DFT results

OH/H-terminated Si(100)-(2×1) (one of each per dimer, all OH on the same side of the dimer row), gain peak (mostly the O-H stretch of OH bonded to Si) in the infrared difference spectrum (after less before, reacting groups only, field normal to the surface, 20 cm-1 line width) of the step O-H* + HfCl4 → O-HfCl3* + HCl, computational cell 1.2 nm² in area
functional: r²SCAN+rVV10
remark: the product may have lower forms
harmonic vibrational frequency: 3803 cm⁻¹

(-111) face of bare monoclinic HfO2, ordered monolayer of the carboxylic acid C13H23F3O2 (R-COOH → RCOO* + H*, R = 12,12,12-trifluorododecyl, H* on a surface anion), packing density 2.29 molecules/nm², 1 per supercell
functional: rev-vdW-DF2
remark: this kind of calculation missed its lab check
SAM thickness (uncoated surface's top atom to molecules' top atom, H atoms excluded): 8.8 Å